Simulation summary

We ran SCAN+rVV10 on GaAl3AsP3 [P3m1] and found that its formation energy is -0.63 eV per atom.